Calculated properties

r2SCAN+D4 predicts that Cs2AlCl5 (space group I4mm) (remark: without LO-TO splitting) has a highest zone-center phonon of 447 cm-1.